Computed values

Task: estimate the r2SCAN result for Ba<sub>2</sub>MgAu (space group P4/mmm, No. 123) (remark: doubtful).
Answer: mean Fermi velocity ⟨v<sub>F</sub>⟩ 3.770 10⁵ m/s

Q: What does r2SCAN give for CdBiSb (space group P3m1) (remark: doubtful)?
A: The mean Fermi velocity ⟨v<sub>F</sub>⟩ is 8.164 10⁵ m/s.

Task: estimate the r2SCAN result for V<sub>2</sub>MoFe (space group Fm-3m, No. 225) (remark: doubtful).
Answer: mean Fermi velocity ⟨v<sub>F</sub>⟩ 2.527 10⁵ m/s

Task: estimate the r2SCAN result for InSn (space group I41/amd).
Answer: mean Fermi velocity ⟨v<sub>F</sub>⟩ 12.70 10⁵ m/s